Simulation summary

Q: What does r2SCAN meta-GGA give for ZnCs₂Te₂ (Ibam, orthorhombic) (temperature: 300)?
A: The r2SCAN BTE lattice thermal conductivity along c at room temperature is 1.22 W/(m·K).

Q: What does r2SCAN+rVV10 give for AlIn₇P₈ (F-43m, cubic)?
A: The r2SCAN phonon thermal conductivity in the a direction at room temperature from Boltzmann transport theory is 35.41 W/(m·K), the b-axis κl at room temperature obtained by solving the BTE with the r²SCAN functional is 35.41 W/(m·K), the r2SCAN BTE lattice thermal conductivity along c at room temperature is 35.41 W/(m·K), the κ-weighted median phonon MFP (r2SCAN, BTE, 300 K) is 491.4 nm, the isotope-pure κph at room temperature, averaged over directions (BTE, r2SCAN) is 35.79 W/(m·K) and the four-phonon scattering fraction for heat-carrying modes at room temperature from the Boltzmann transport equation with r2SCAN is 18.0 %.

Q: What does r2SCAN with the gap of HSE06, with independent particles give for MgLi₂GeTe₄ (I-4, tetragonal)?
A: The optical constant k of the film at 248 nm is 1.61 and the film n at 248 nm is 3.07.

Task: estimate the r2SCAN meta-GGA result for SnCo₂Fe₃ (P-3m1, trigonal).
Answer: max. atomic moment 3.02 μB, magnetisation μ0M 1.72 T, magnitude of the spin polarization at the Fermi level 19 % and magnetic energy difference ΔE = E_other − EFM (lowest-energy other order) 60 meV per magnetic atom

Task: estimate the GGA-PBEsol result for ErCoSb (F-43m).
Answer: mass density 9.63 g/cm3, formation energy ΔEcp relative to the most competing phases 113 meV per atom and DOS at the Fermi level 1.36 per eV per atom

Task: estimate the Boltzmann equation in r2SCAN result for SnZrO₄ (Cmmm, orthorhombic) (temperature: 300, grain: 20).
Answer: directionally averaged lattice thermal conductivity κL at room temperature from the r2SCAN phonon BTE 29.49 W/(m·K), minimum principal component of κph(300 K) from the BTE at the r²SCAN level 23.72 W/(m·K), max/min LTC anisotropy at room temperature (DFT-r2SCAN + BTE) 1.66, average frequency-normalised phonon linewidth at room temperature (Boltzmann transport, r2SCAN) 1.28 %, off-diagonal fraction κOD/κL at room temperature (BTE, r2SCAN) 1.14 % and r²SCAN κl,avg at room temperature and grain size d = 20 nm 9.4 W/(m·K)

Q: What does r2SCAN meta-GGA give for YRbTe₂ (10-12) (P6₃/mmc, hexagonal)?
A: The E_surf is 0.39 J m-2.

Q: What does r2SCAN meta-GGA give for Zr₃HfCsAs₂Te₄ (Pm, monoclinic)?
A: The net spin moment is 0.00 μ_B/atom.

Task: estimate the r2SCAN meta-GGA result for Al₃PtNa₂O₆ (R-3m, rhombohedral).
Answer: formation energy per atom -2.59 eV atom⁻¹

Task: estimate the r2SCAN meta-GGA result for Nb₂MgCu₄Te₈ (I-4m2, tetragonal) (temperature: 600, carriers: holes, doping: 19).
Answer: AMSET p-type PF_best/PF_worst at 600 K and the optimal doping for the best axis 4.2, figure of merit zT at 600 K and optimal hole doping, using an assumed value of κl 0.76, valence-band deformation potential 1.4 eV, ε∞ used in AMSET 7.5, DC dielectric constant specified in the AMSET settings 8.2 and polar phonon effective energy ħω_eff 22 meV

Q: What does r2SCAN meta-GGA give for AlInLi₂ (Pmma, orthorhombic)?
A: The intermediate principal plasma energy normalized to the largest is 0.99, the solar absorption efficiency of a flat surface is 41 %, the visible light transmittance of a film 10 nm thick is 10 %, the Q_LSP (−ε′/ε″) at 250 nm is 2.58, the R(250 nm) is 79 % and the polarised reflectance contrast ΔR at 250 nm is 1 points.

Task: estimate the r2SCAN meta-GGA result for LiTi2N3 (C2/c).
Answer: formation energy per atom -1.61 eV atom⁻¹

Task: estimate the Boltzmann equation in PET-OMat, on a structure that the potential relaxed and DFT didn't result for MnTbO₃ (Pnma, orthorhombic) (temperature: 300).
Answer: Tr(κL)/3 at room temperature (BTE, ML interatomic potential) 4.66 W/(m·K), lattice thermal conductivity (LTC) along the highest-LTC direction, MLFF-based BTE, 300 K 5.04 W/(m·K), smallest principal value of the MLIP-based BTE lattice thermal conductivity tensor at room temperature 4.12 W/(m·K), MLIP-based Boltzmann-transport lattice thermal conductivity anisotropy (highest/lowest direction) at room temperature 1.22, isotopically pure mean κL at room temperature (MLIP, BTE) 4.67 W/(m·K) and mean relative phonon linewidth at room temperature (BTE, machine-learning potential) 2.27 %

Q: What does PBEsol+DMFT at 600 K with no U on the anions, paramagnetic, at long wavelengths give for VFeO₄ (C2/m, monoclinic) (double counting: following, bands: pbesol, kelvin: 600, wavelength: 633)?
A: The zero-frequency electronic refractive index n(0) within DMFT is 2.51.

Task: estimate the r2SCAN meta-GGA result for CaB₂C₁₆ (Cm, monoclinic) (NSP calculation).
Answer: formation energy per atom -0.07 eV atom⁻¹

Task: estimate the r2SCAN+rVV10 result for Cs₄GeTe₄ (100) (P-43n, cubic).
Answer: E_surf 0.22 J m-2

Q: What does DD-RSH-CAM with spin-orbit coupling give for GaBe₂LiSe₄ (I-42m, tetragonal)?
A: The calculated lowest direct band-to-band transition energy minus band gap in DD-RSH-CAM is 0.09 eV.

Task: estimate the r2SCANh result for Nb₅Ba₃O₁₄N (Cm, monoclinic).
Answer: mean atomic volume 14.0 Å^3/atom

Task: estimate the HSE06 hybrid DFT result for C₃₅H₄ (P-1, triclinic).
Answer: calculated minimum direct band gap 0.06 eV

Q: What does r2SCAN meta-GGA give for Si₁₆BC₁₄N (001) (P-42m, tetragonal) (remark: may be polar)?
A: The E_surf is 2.62 J m-2.

Q: What does r2SCAN meta-GGA give for UBiBaKO₇ (P2₁/m, monoclinic)?
A: The phonon thermal conductivity κph in the direction where it is highest, from the Boltzmann equation with r2SCAN at room temperature is 1.58 W/(m·K).

Q: What does r2SCAN meta-GGA give for ScAsS₃ (P2₁/m, monoclinic)?
A: The mass density is 3.22 g/cm3, the formation energy ΔEcp relative to the most competing phases is 55 meV per atom and the E_coh is 4.26 eV atom⁻¹.

Q: What does r2SCAN meta-GGA give for Hg₂SiP₂S (I-4m2, tetragonal)?
A: The formation energy per atom is -0.07 eV atom⁻¹.

Q: What does r2SCAN meta-GGA give for γ-Y₂Si₂O₇ (001)?
A: The E_surf is 1.40 J m-2.